At the mBJ level, NaAgH2O2 (space group #28) ((010) biaxial strain, ε = +2.4%) shows a calculated VBM–CBM gap of 2.74 eV. According to HSE06@PBE, GeSn5N8 (space group #82) has a calculated VBM–CBM gap of 0.81 eV. According to DFT (LDA), Co2ZrSnH6 (space group #38) (spin-unpolarized) has a calculated VBM–CBM gap of 0.00 eV. According to PBE0, CaZrAg2Pb2 (space group P-62m) (at 6 GPa) has a calculated VBM–CBM gap of 0.00 eV. In experiments on unstrained InN (P63mc), the band gap is 0.7 eV (approximate). At the AM05 level, indium nitride ((10-10) biaxial strain, ε = -4.5%) shows a calculated VBM–CBM gap of 0.00 eV. At the DFT-PBE level, Nb8AsP7 (space group #5) ((001) biaxial strain, ε = -0.75%) shows a calculated VBM–CBM gap of 0.00 eV. At the LAK level, α-FeSO4 (space group Cmcm) (no spin) shows a calculated VBM–CBM gap of 1.70 eV. At the GW (G0W0 from PBE) level, Ga4Te2SeS (space group #156) ((0001) biaxial strain, ε = +2.4%) (remark: doubtful: the step to a band edge, which was taken from another method's bands, may not hold here) shows a calculated VBM–CBM gap of 0.00 eV. According to HSE06@PBE, TaNbN2 (space group #44) ((001) biaxial strain, ε = +1.5%) has a calculated VBM–CBM gap of 1.01 eV. When unstrained LaAlO3 (phase not stated) is measured, the band gap is 5.8 eV. At the HSE06@PBE level, cubic LAO (space group #221) (uniaxial strain ε = +2% along [001]) shows a calculated VBM–CBM gap of 4.79 eV. According to TPSS, Ga5AlP6 (space group Cm) has a calculated VBM–CBM gap of 1.49 eV. According to DFT-PBEsol, RuNiCu3 (space group #107) ((110) biaxial strain, ε = -0.8%) has a calculated VBM–CBM gap of 0.00 eV. Measurements on CoFe (phase not stated) find a band gap of 0 eV (metallic, no gap). At the WC level, CoFe (space group #65) shows a calculated VBM–CBM gap of 0.00 eV. According to HSE03, Sr2ZrTiO6 (space group Fm-3m) has a calculated VBM–CBM gap of 3.73 eV. At the DFT (r2SCAN) level, Ru4CoPtNi2 (space group #123) shows a calculated VBM–CBM gap of 0.00 eV. At the PBE+D3(BJ) level, CuGaCl4 (space group #10) shows a calculated VBM–CBM gap of 0.67 eV.